Computed values

compound & symmetry & case & theory & remark & result \\
\hline
pristine Rh(111) & - & C atom (in C10H10Co2O4; bonded to C and 2 Co, and to 3 Rh of the surface) of reacted dicobalt hexacarbonyl tert-butylacetylene (split into C10H10Co2O4 (on Rh) and 2 × CO (on Rh)), surface coverage 1.01 nm⁻² & PBEsol ΔSCF on r²SCAN+rVV10 geometries & its lab check passed, but had no case like this; other products may be lower & C 1s BE (vs. E_F, one-point calibration to experiment) 284.28 eV \\
C dangling bond back-bonded to three Si atoms near the SiO2/4H-SiC(11-20) interface & - & 0.8 Å into the 4H-SiC from interface 1, total charge 0, reaction: C• + H2 → C-H + H & RPBE & one path at one site in one model; the same calculation in HSE06 missed its lab check & E_a,fwd 0.31 eV; activation energy of the reverse reaction 0.35 eV; reaction energy, ΔE -0.04 eV \\
gas-phase dissociation CCl3Br⁺ (in loosely held pieces) → CCl2Br⁺ + Cl & - & - & ωB97M-V//ωB97X-D3(BJ) & not checked against measurements & 0 K dissociation energy 0.87 eV \\
Cu & Fm-3m & cleavage through a sheet of interstitial H in the (111) plane, 4.52 H per nm² or 1 per 4 primitive cells of the plane, neutral cell, cut between atomic planes 2.06 Å apart & r2SCAN & - & segregation energy per H atom from the bulk to the relaxed fracture surface (negative for an embrittler) -0.79 eV; relative change in relaxed cleavage energy compared with the pristine crystal -18.3 % \\
isolated Re atom on unsupported graphene with a divacancy whose rim has 4 C sites occupied by O & - & - & rev-vdW-DF2 on r²SCAN+rVV10 geometries & the same calculation in r2SCAN+rVV10 missed its lab check; a second code binds it more weakly; a lower state that displaces an atom of the sheet isn't counted & E_b at the lowest-energy site, relative to the free atom (positive = bound) 2.57 eV \\
aqueous conversion of [Ta(OH)3(H2O)3]²⁺ (distorted octahedral, singlet) to [Ta(OH)3(H2O)4]²⁺ (pentagonal bipyramidal, singlet) & - & liquid water as the balancing species & r²SCAN-D4/SMD//B3LYP-D4 with no outer waters & not checked against measurements & standard free energy change ΔG° at 25 °C 12.2 kJ/mol \\
gaseous HfCl3(acac)⁺ & - & doublet, cation of: (acetylacetonato)trichlorohafnium & ωB97X-D3(BJ) & - & net Hirshfeld charge on the Hf atom 0.69 e; Hirshfeld charge per Cl atom -0.15 e; Hirshfeld charge on the acac ligand 0.71 e; net Hirshfeld spin population at the Hf site 0.01; Hirshfeld N_α − N_β for each Cl atom 0.00; Hirshfeld spin population on the acetylacetonato ligand 0.98 \\
gas-phase dissociative ionization e⁻ + MoO2(OiPr) → MoO2 + OiPr⁺ (rearranged) + 2 e⁻ & - & - & r²SCAN-D4//ωB97X-D3(BJ) & not checked against measurements & thermochemical onset at 0 K 10.18 eV \\
the gas-phase reaction Si(NMe2)3(dmp) → Si(NMe2)3 + dmp & - & dmp: 3-dimethylaminopropyl & PBE0-D3(BJ) & not checked against measurements & bond dissociation enthalpy (BDE) at 298 K 356.0 kJ/mol; entropy of reaction at 298 K and 1 bar 230 J/(mol K) \\
N(CH3)3 adsorbed on Al/Sc-terminated Al3Sc(111) & - & - & RPBE//rev-vdW-DF2 & the same calculation in rev-vdW-DF2 missed its lab check & adsorption energy ΔE_ads (exothermic negative) -0.22 eV; ΔE_form with CH4, NH3 and H2 gases as the energy reference 2.94 eV \\
gaseous SiMe2(OEt)2⁺ & - & doublet, cation of: diethoxydimethylsilane & ωB97X-D3(BJ) & - & net Hirshfeld charge on the Si atom 0.58 e; lowest net Hirshfeld charge of an individual CH₃ ligand 0.08 e; most positive Hirshfeld partial charge among the CH3 ligands 0.28 e; Hirshfeld charge on each ethoxo ligand 0.02 e; net Hirshfeld spin population at the Si site 0.11; lowest Hirshfeld ligand spin population ρ_s(CH3) 0.09 \\
gallium zinc oxide (amorphous, 5 Ga per 1 Zn) & - & O atom (bonded to 3 Ga; 3.62 Å from the defect) at an O vacancy holding one H (charge +1; as H on metal; the missing O was bonded to 3 Ga; nearest metals Ga at 1.8 Å, Ga at 2.0 Å, Ga at 2.0 Å, Zn at 3.2 Å and Ga at 3.4 Å) & LAK on r²SCAN geometries & such values missed their lab check; a learned potential made the glass; includes a lasting rearrangement of the glass & nuclear quadrupole coupling constant C_Q of ¹⁷O 3.81 MHz \\
decomposition of adsorbed CCHCHC to adsorbed CHCHC and adsorbed atomic carbon on the Ir(111) surface & - & - & r²SCAN+rVV10//rev-vdW-DF2 & not checked against measurements & ΔE of reaction with adsorbates at infinite separation 0.42 eV \\
gas-phase dissociative ionization e⁻ + AsMe2(iPr) → AsMe(iPr)⁺ + CH3 + 2 e⁻ & - & - & PBE0-D3(BJ)//ωB97X-D3(BJ) & not checked against measurements & thermochemical onset at 0 K 10.04 eV \\
4H-carborundum & P63mc & Cu_Si defect, 4H polytype, charge -2, spin 1/2, on the hexagonal site of Si, about Cs symmetry, nucleus: Si with 4 C at 1.82 to 1.90 Å, 3.08 Å from the atom with the most spin, mean of 4 alike & HSE06 & the isotropic part lacks core polarization & isotropic ²⁹Si hyperfine parameter A_iso 11.1 MHz; anisotropic HF interaction constant b for ²⁹Si (defined by A∥ = a + 2b) -0.38 MHz \\
bare Ru(0001) vs. a-SiO2 (4.1 OH/nm²) & - & initial uptake of bis(cyclopentadienyl)ruthenium after the inhibitor aniline (100 Pa; a full layer wherever it stays), precursor partial pressure 10 Pa & transition-state theory on optB88-vdW//r²SCAN+rVV10 (no better than guessing on published processes) & r2SCAN+rVV10 missed its lab check on sticking probabilities; first steps on ideal surfaces, not a film's selectivity; one patch of a glass that a learned potential made; the slab has a lower form; this approach missed its lab check on selectivity; uptake on Ru(0001) may be too high & log10 of the Ru(0001)/SiO2 uptake rate ratio at 150 °C 14.4; log10 of the Ru(0001)/SiO2 uptake rate ratio at 250 °C 11.2; log10 of the Ru(0001)/SiO2 uptake rate ratio at 350 °C 8.8 \\